First-principles data

La-Ni-Ga compound La2NiGa (P21/m) by r2SCAN meta-GGA => elastic constant C46 2.8 GPa
yttrium silver telluride (Y4AgTe3) (Cmmm) by r²SCAN+rVV10 => elastic constant C11 99.0 GPa, elastic constant C12 23.3 GPa, elastic constant C13 71.3 GPa, elastic constant C22 144 GPa, elastic constant C23 16.6 GPa, elastic constant C33 105 GPa
BiBrCdSe2 (Pnma) by r²SCAN+rVV10 => elastic constant C11 58.6 GPa, elastic constant C12 33.3 GPa, elastic constant C13 31.9 GPa, elastic constant C22 76.6 GPa, elastic constant C23 28.1 GPa, elastic constant C33 54.0 GPa
Ti-Ni-Pd-Sn compound TiNiPdSn (F-43m) by r2SCAN meta-GGA => elastic constant C11 166 GPa, elastic constant C12 166 GPa, elastic constant C44 64.8 GPa
magnesium iron germanide (MgFeGe4) (I4/mcm) by r2SCAN meta-GGA => elastic constant C11 186 GPa, elastic constant C12 2.7 GPa, elastic constant C13 28.0 GPa, elastic constant C33 89.3 GPa, elastic constant C44 54.3 GPa, elastic constant C66 76.7 GPa
PSSb2Sc4 (P2/m) by r2SCAN meta-GGA => elastic constant C44 68.8 GPa, elastic constant C55 68.5 GPa, elastic constant C66 50.9 GPa, elastic constant C15 -16.0 GPa, elastic constant C25 15.4 GPa, elastic constant C35 -0.3 GPa
Ag-Sn compound Ag3Sn (Pmm2) by r2SCAN meta-GGA => elastic constant C11 109 GPa, elastic constant C12 65.6 GPa, elastic constant C13 76.9 GPa, elastic constant C22 141 GPa, elastic constant C23 63.9 GPa, elastic constant C33 100 GPa
Y3Zn2Al3 (Cmcm) by r2SCAN meta-GGA => elastic constant C11 137 GPa, elastic constant C12 44.1 GPa, elastic constant C13 48.1 GPa, elastic constant C22 140 GPa, elastic constant C23 36.2 GPa, elastic constant C33 135 GPa
magnesium titanium selenide (MgTi4Se8) (C2/m) by r2SCAN meta-GGA => elastic constant C44 21.0 GPa, elastic constant C55 19.0 GPa, elastic constant C66 44.1 GPa, elastic constant C15 1.5 GPa, elastic constant C25 -3.9 GPa, elastic constant C35 0.4 GPa
Pb2Se5 (P1) by r²SCAN+rVV10 => elastic constant C45 -3.1 GPa, elastic constant C46 2.4 GPa, elastic constant C56 -0.6 GPa
barium calcium copper fluoride (Ba2CaCu3F14) (C2/c) by r2SCAN meta-GGA => elastic constant C11 108 GPa, elastic constant C12 52.1 GPa, elastic constant C13 43.0 GPa, elastic constant C22 118 GPa, elastic constant C23 47.5 GPa, elastic constant C33 122 GPa
GdSn2 (Cmcm) by r2SCAN meta-GGA => elastic constant C44 42.8 GPa, elastic constant C55 67.8 GPa, elastic constant C66 41.8 GPa
Ti3Rh3Ge2Si (P-62m) by r2SCAN meta-GGA => elastic constant C11 311 GPa, elastic constant C12 138 GPa, elastic constant C13 154 GPa, elastic constant C33 255 GPa, elastic constant C44 89.4 GPa
C16H24Mn2N2O10 (P-1) by r²SCAN+rVV10 => elastic constant C45 3.9 GPa, elastic constant C46 2.2 GPa, elastic constant C56 2.6 GPa
vanadium molybdenum telluride (V2MoTe6) (C2/m) by r²SCAN+rVV10 => elastic constant C44 26.9 GPa, elastic constant C55 14.9 GPa, elastic constant C66 27.9 GPa, elastic constant C15 0.7 GPa, elastic constant C25 1.6 GPa, elastic constant C35 11.2 GPa
Sc-Zr-Ir compound Sc5ZrIr6 (Immm) by r2SCAN meta-GGA (remark: elastically unstable) => elastic constant C11 291 GPa, elastic constant C12 136 GPa, elastic constant C13 118 GPa, elastic constant C22 272 GPa, elastic constant C23 136 GPa, elastic constant C33 291 GPa
Ta3NbIn2C2 (P3m1) by r2SCAN meta-GGA => elastic constant C11 320 GPa, elastic constant C12 88.6 GPa, elastic constant C13 132 GPa, elastic constant C33 307 GPa, elastic constant C44 119 GPa, elastic constant C14 -0.6 GPa
Li2MoO4 (R-3) by r2SCAN meta-GGA => elastic constant C11 69.9 GPa, elastic constant C12 40.6 GPa, elastic constant C13 27.2 GPa, elastic constant C33 93.3 GPa, elastic constant C44 17.1 GPa, elastic constant C14 0.4 GPa
Zr4C2P (Cmcm) by r2SCAN meta-GGA => elastic constant C44 97.1 GPa, elastic constant C55 118 GPa, elastic constant C66 149 GPa
Pd-Ag-Au compound PdAg6Au (P4/mmm) by r2SCAN meta-GGA => elastic constant C11 146 GPa, elastic constant C12 103 GPa, elastic constant C13 104 GPa, elastic constant C33 146 GPa, elastic constant C44 54.4 GPa, elastic constant C66 52.7 GPa
In2CrSe4 (Imma) by r²SCAN+rVV10 => elastic constant C44 28.4 GPa, elastic constant C55 28.7 GPa, elastic constant C66 7.0 GPa
Ta-Nb compound TaNb5 (Cmmm) by r2SCAN meta-GGA => elastic constant C44 19.5 GPa, elastic constant C55 59.0 GPa, elastic constant C66 24.2 GPa
manganese tantalum selenide (MnTa2Se4) (C2/m) by r2SCAN meta-GGA => elastic constant C11 128 GPa, elastic constant C12 43.3 GPa, elastic constant C13 40.8 GPa, elastic constant C22 153 GPa, elastic constant C23 63.0 GPa, elastic constant C33 164 GPa
Hf-Ti-Al compound Hf3Ti3Al2 (Pmmm) by r2SCAN meta-GGA => elastic constant C11 153 GPa, elastic constant C12 73.6 GPa, elastic constant C13 77.9 GPa, elastic constant C22 156 GPa, elastic constant C23 83.8 GPa, elastic constant C33 159 GPa
calcium yttrium magnesium sulfide (Ca3Y3MgS8) (R-3m) by r2SCAN meta-GGA => elastic constant C11 129 GPa, elastic constant C12 37.3 GPa, elastic constant C13 43.9 GPa, elastic constant C33 108 GPa, elastic constant C44 52.2 GPa, elastic constant C14 -14.7 GPa
Ba-Pd-Au compound BaPd2Au (R-3m) by r2SCAN meta-GGA => elastic constant C11 136 GPa, elastic constant C12 71.6 GPa, elastic constant C13 61.7 GPa, elastic constant C33 155 GPa, elastic constant C44 28.5 GPa, elastic constant C14 6.7 GPa
magnesium aluminum germanide (MgAl3Ge3) (R-3) by r2SCAN meta-GGA => elastic constant C15 -6.1 GPa
niobium palladium arsenide (Nb5Pd4As4) (I4/m) by r2SCAN meta-GGA => elastic constant C11 243 GPa, elastic constant C12 130 GPa, elastic constant C13 155 GPa, elastic constant C33 271 GPa, elastic constant C44 76.4 GPa, elastic constant C66 51.7 GPa
Ni2STaTe2 (P21/m) by r²SCAN+rVV10 => elastic constant C44 49.1 GPa, elastic constant C55 18.9 GPa, elastic constant C66 22.5 GPa, elastic constant C15 1.8 GPa, elastic constant C25 10.3 GPa, elastic constant C35 31.6 GPa
La6BiSe5 (C2/m) by r²SCAN+rVV10 => elastic constant C44 58.7 GPa, elastic constant C55 58.4 GPa, elastic constant C66 38.8 GPa, elastic constant C15 -27.7 GPa, elastic constant C25 27.7 GPa, elastic constant C35 0.2 GPa
BaAg2GeTeS3 (P1) by r²SCAN+rVV10 => elastic constant C11 49.7 GPa, elastic constant C12 30.0 GPa, elastic constant C13 20.1 GPa, elastic constant C22 57.1 GPa, elastic constant C23 33.0 GPa, elastic constant C33 67.6 GPa
LaNiO3 (Pm-3m) by r²SCAN+U => elastic constant C11 370 GPa, elastic constant C12 103 GPa, elastic constant C44 99.8 GPa